Computed values

compound	symmetry	system	functional	remark	result
CdCu2GeS2Te2	Fmm2	uniaxially strained by +0.75% along [001]	SOGGA	-	volume 23.1 Å³/atom
Fe7Mn	Pmmm	-	DFT (LDA)	doubtful: it includes the strain energy of another functional's geometry	energy of formation 0.22 eV/atom